First-principles data

hexagonal InN(11-20) contacted by orthorhombic ZrSi(010) was studied in r2SCAN+rVV10 with HSE06 band edges (remark: this method failed a lab check: a barrier's change between two metals on one substrate), where its electron injection barrier equals -0.817 eV and its hole injection barrier equals 1.50 eV.

Within r2SCAN+rVV10 with HSE06 band edges, rhombohedral NaHF<sub>2</sub>(01-12) contacted by cubic FeCo(110) (remark: this method failed a lab check: a barrier's change between two metals on one substrate) is found to have an electron injection barrier of 2.80 eV and a hole injection barrier of 6.61 eV.

In experiments on Pd on TiO2, the Schottky barrier for electrons is 0.67 eV (initial value in air, before hydrogen exposure). Fm-3m Pd(111) on I41/amd TiO2(101), fit 2 was studied in r2SCAN+rVV10 with HSE06 band edges (remark: this method failed a lab check: a barrier's change between two metals on one substrate), where its electron injection barrier equals 0.410 eV and its hole injection barrier equals 3.18 eV.

P6/mmm YGa2(0001) on P21/m V2O5(001) was studied in r2SCAN+rVV10 with HSE06 band edges (remark: this method failed a lab check: a barrier's change between two metals on one substrate), where its electron injection barrier equals 0.250 eV and its hole injection barrier equals 2.58 eV.

Within r2SCAN+rVV10 with HSE06 band edges, the TeO<sub>2</sub>(101)–Cu(001) interface is found to have an electron injection barrier of 1.57 eV.

Within r2SCAN with HSE06 band edges, an Ag/InGaP<sub>2</sub>(110) Schottky junction (remark: this method failed a lab check: a barrier's change between two contacts on one III–V crystal; this method failed a lab check: a barrier's change between two nitrides or other such compounds on Si or Ge) is found to have an electron injection barrier of 1.10 eV and a hole injection barrier of 0.632 eV.

Within r2SCAN+rVV10 with HSE06 band edges, hexagonal Li<sub>3</sub>P(0001) contacted by tetragonal TaO<sub>2</sub>(110), coincidence cell 3 (remark: this method failed a lab check: a barrier's change between two metals on one substrate) is found to have an electron injection barrier of -0.194 eV and a hole injection barrier of 1.48 eV.

Within r2SCAN+rVV10 with HSE06 band edges, tetragonal BaWO<sub>4</sub>(001) contacted by B2 YAg(100) (remark: this method failed a lab check: a barrier's change between two metals on one substrate) is found to have an electron injection barrier of 0.752 eV and a hole injection barrier of 5.46 eV.

Within r2SCAN+rVV10 with HSE06 band edges, cubic CsPbF<sub>3</sub>(100) contacted by cubic Nb<sub>3</sub>Sn(100) (remark: this method failed a lab check: a barrier's change between two metals on one substrate) is found to have an electron injection barrier of 1.63 eV and a hole injection barrier of 1.13 eV.

amorphous Si0.7Sc0.3O1.85 on GaN was studied in r2SCAN with hybrid band edges (remark: a learned potential made the glass; this method failed a lab check: barrier for electrons), where its electron tunneling barrier equals 3.34 eV.

orthorhombic Ag2BaSnSe4 (010) with a fcc Al (100) overlayer was studied in r2SCAN+rVV10 with HSE06 band edges (remark: this method failed a lab check: a barrier's change between two metals on one substrate), where its electron injection barrier equals 0.824 eV and its hole injection barrier equals 0.0484 eV.

monolayer WSi2N4 on Al(100) was studied in r2SCAN+rVV10 with HSE06 band edges (remark: this method failed a lab check: a barrier's change between two contacts, against spectra), where its electron injection barrier equals 1.25 eV and its hole injection barrier equals 1.45 eV.